Calculated properties

BaPdAuIn2 (P4/nmm), (101) surface, ending in Au over In
functional: r²SCAN
isotropic part of the surface stress tensor (positive for tension): 0.3 N/m

spinel Y2MgSe4, substitutional Br on the Se site, in the growth regime where the defect forms most readily
functional: r²SCAN+rVV10 with HSE06 band edges
formation energy with the Fermi level at midgap: -0.53 eV

Pd(AsF6)2 (No. 2), (01-1) surface plane, terminated by F over F and F, from the bulk band edges
functional: HSE
electron affinity χ: 7.09 eV

BAs, Hf migration by the interstitial mechanism, zinc-blende, charge +2
functional: r²SCAN
remark: this method missed its lab check
ΔEm for three-dimensional migration: 2.40 eV

Mo2Se3S (P3m1), neutral S vacancy, S-rich
functional: r²SCAN+rVV10
E_f (unrelaxed): 3.55 eV
variation of the total magnetic moment: 0.0 μ_B

titanium aluminium carbide 312 MAX phase, (10-10) surface plane, terminated by a half-occupied layer of TiAl over TiC
functional: r²SCAN
surface energy σ: 2.89 J/m²

Pt3Al (Pm-3m), (110) surface, ending in half a plane of Pt over PtAl
functional: r²SCAN
WF: 4.82 eV

AgCuIn2S4 (I-42m), N on S's site
functional: r²SCAN with HSE06 band edges
remark: further charges may be stable
trap level Et − Ev (0/-): 0.51 eV
trap depth Ec − Et (0/-): 0.57 eV

CaNbO3 (No. 161), (0001) surface plane, terminated by Nb over 3 O
functional: r²SCAN
WF: 3.86 eV

Ca3Au2Bi2 (No. 65), (111) surface plane, terminated by Au over Ca
functional: r²SCAN+rVV10
surface energy σ: 0.75 J/m²

LaNi2B2C (I4/mmm), (112) surface, ending in B over LaNi2C
functional: r²SCAN
perpendicular relaxation of the outermost boron atoms away from the slab's central plane: -0.28 angstrom

Sc2Nb3Ge4 (No. 62), (100) surface plane, terminated by 3 Ge over 3 Nb
functional: r²SCAN
surface energy σ: 1.99 J/m²

In3AsSe6 (No. 2), native Se interstitial, in the growth regime where the defect forms most readily
functional: r²SCAN+rVV10 with HSE06 band edges
formation energy at the VBM for charge state -2: 4.14 eV

YTi2O5 (No. 59), (111) surface plane, terminated by O over O, O and TiO
functional: r²SCAN
WF: 2.96 eV

Gd0.25Er0.75PdSi (No. 59), random solid solution
functional: r²SCAN
average magnitude of the local Gd spin moment (atomic spheres, Er 4f moments excluded): 7.06 μ_B

Tb2Al3Si2 (No. 12), (001) surface plane, terminated by Si over Tb
functional: r²SCAN
perpendicular relaxation of the outermost silicon atoms away from the slab's central plane: 0.07 angstrom